Computed values

rev-vdW-DF2 predicts that HI adsorbed on Ru(0001) precovered with 1.3 hfac per nm² (1.59 nm² cell, hfac: hexafluoroacetylacetonate) (remark: this method missed its lab check on clean surfaces) has a ΔE_ads (negative for stable adsorption) of -1.03 eV.